Calculated properties

According to GGA-PBEsol, orthorhombic Nb6Cu3Ag (space group Amm2, orthorhombic) (remark: doubtful: it relaxed to a cell whose proportions differ from the given one's by over 8%) has a volume of 15.8 Å³/atom.
At the optB88-vdW level, hexagonal Ti (space group P6/mmm, hexagonal) (-0.75% uniaxial strain along [0001]) shows a density of states within about 0.2 eV of the Fermi level of 1.061 states/eV per atom, a mean Fermi velocity of 2.178 10⁵ m/s, an energy relative to the unstrained cell of 0.691 meV/atom and a uniaxial stress, positive in tension of -1.697 GPa.
At the r²SCAN level, Pb5S2Se2Te (space group R3m) (+2% uniaxial strain along [0001]) (remark: without LO-TO splitting) shows a highest zone-center phonon frequency of 221 cm-1.
At the HSE level, monoclinic K2SnMg2Te4 (space group C2/m, monoclinic) shows a volume of 35.1 Å³/atom.
At the HSE level, tetragonal PbTiO3 (space group P4mm, tetragonal) shows a theoretical band gap of 2.98 eV.
At the r²SCAN level, trigonal PbGe2 (space group P-3m1, trigonal) shows a lowest optical phonon at the zone centre (negative if imaginary) of 28.79 cm⁻¹.
At the r²SCAN level, rhombohedral KNa2Au3BiSb (space group R3m, rhombohedral) (remark: without LO-TO splitting) shows a highest zone-center phonon frequency of 185 cm-1.
At the r²SCAN level, triclinic SiGeN2O (space group P1, triclinic) (-0.75% biaxial strain in the (001) plane) shows an energy relative to the unstrained cell of 1.021 meV/atom and a mean in-plane stress, positive in tension of -1.789 GPa.
As measured, MoO3 (Pnma) has a static permittivity of 18 (298 K, at 1-40 kHz). At the r²SCAN level, β′-MoO3 (space group P21/c) shows a static dielectric constant of 176.9.
At the r²SCAN+D3(BJ) level, SrTe2O6 (space group R3) shows a highest zone-centre vibration of the computed cell of 716.4 cm⁻¹.
According to PET-MAD-S 1.6 (machine-learned potential), rhombohedral SrSiF6 (space group R-3, rhombohedral) has a formation energy of -3.80 eV/atom.
At the GGA-PBEsol level, orthorhombic BaPtInSn2 (space group Imm2, orthorhombic) (-0.8% biaxial strain in the (001) plane) shows a density of states within about 0.2 eV of the Fermi level of 0.395 states/eV per atom, an energy relative to the unstrained cell of 0.996 meV/atom and a mean in-plane stress, positive in tension of -0.742 GPa.
According to r²SCAN, orthorhombic Ti2Rh2CoNi3 (space group Fmmm, orthorhombic) has a density of 8.980 g/cm³, a mean distance to the nearest neighbour of 2.577 Å, a lattice constant a of 7.251 Å, a lattice constant b of 7.326 Å, a lattice constant c of 7.470 Å and a mean distance from Co to its 12 nearest neighbours of 2.599 Å.
According to GFN1-xTB (tight binding), SnGe3C8 (space group P3m1) has a volume of 10.3 Å³/atom.
At the GGA-PBEsol level, cubic Sc2CuSn (space group F-43m, cubic) (remark: without LO-TO splitting) shows a highest zone-center phonon frequency of 199 cm-1.
At the GGA-PBEsol level, trigonal SrSbAs (space group P3m1, trigonal) (remark: without LO-TO splitting) shows a highest zone-center phonon frequency of 118 cm-1.
According to r²SCAN, Mg2Se3S (space group Pm) (remark: doubtful) has a hole mass (harmonic mean over directions) of 0.583 m_e.
At the HSE level, cubic TiOs2Sn (space group Fm-3m, cubic) shows a formation energy of -0.46 eV/atom.
According to GGA-PBEsol, cubic MgRuIrSn (space group F-43m, cubic) (remark: without LO-TO splitting) has a highest zone-center phonon frequency of 308 cm-1.
According to HSE, orthorhombic Mg4CdSSe4 (space group Imm2, orthorhombic) has a theoretical smallest direct gap of 3.277 eV.
At the r²SCAN level, orthorhombic Hf2CrN3 (space group Immm, orthorhombic) (-0.75% biaxial strain in the (001) plane) (remark: without LO-TO splitting) shows a highest zone-center phonon frequency of 658 cm-1.
At the PET-OMAD-S (machine-learned potential) level, trigonal CaAg2Se2 (space group P-3m1, trigonal) shows an elastic constant C44 of 21.48 GPa, a Poisson's ratio (Hill average) of 0.336, a longitudinal speed of sound in a polycrystal of 3.697 km/s, a transverse speed of sound in a polycrystal of 1.840 km/s and an elastic Debye temperature of 218.7 K.
At the GGA-PBEsol level, rhombohedral KLi2As (space group R3m, rhombohedral) (remark: doubtful: the gap is so narrow that the bands may be inverted) shows a mean electron effective mass of 0.14 m_e.
According to GGA-PBEsol, trigonal In3Al3P5Sb (space group P3m1, trigonal) has a bulk modulus of 67 GPa.
At the GGA-PBEsol level, rhombohedral Ge3C (space group R3m, rhombohedral) (-2.25% uniaxial strain along [11-20]) shows a theoretical band gap of 0.00 eV.
At the LMBJ level, orthorhombic Cs2CaSe2 (space group Ibam, orthorhombic) shows a hole mass (harmonic mean over directions) of 1.536 m_e.
At the r²SCAN level, NaZnAsO4 (space group I-4) shows a mean lattice thermal conductivity at 300 K of 3.053 W/(m K), a lattice thermal conductivity across the c axis at 300 K of 3.324 W/(m K) and a mean lattice thermal conductivity at 300 K with a single isotope of each element of 3.060 W/(m K).
According to SevenNet-l3i5 (machine-learned potential), AgCuIn2S4 (space group I-42m) has a formation energy of -0.46 eV/atom.
According to r²SCAN+D3(BJ), rhombohedral GeSiC2 (space group R3m, rhombohedral) (at 5 GPa) has a volume of 11.3 Å³/atom.
At the r²SCAN level, rhombohedral HgZn3S3Te (space group R3m, rhombohedral) (-0.8% uniaxial strain along [1-100]) (remark: doubtful: the cells may differ in a second way, such as a distortion that only some of them made, so their differences needn't come from the stated change) shows a longest distance from Hg to its first shell of neighbours of 2.844 Å.
According to r²SCAN, orthorhombic MgCd2SSe2 (space group Immm, orthorhombic) has a theoretical smallest direct gap of 0.939 eV.
According to vdW-DF3-opt1, AlNbO4 (space group F-43m) has a bulk modulus of 96 GPa.